DFT results

| Compound | Symmetry | Case | Functional | Result |
|---|---|---|---|---|
| Al3P2As | #156 | - | GW (G0W0 from LDA) | calculated min. direct gap 2.895 eV |
| Cd2SSe | #160 | biaxial ε_∥ = +1.5%, (0001) plane | SevenNet-0+D3(BJ) (machine-learned potential) | lowest optical-branch frequency at the BZ center (negative for an imaginary mode) 38.75 1/cm |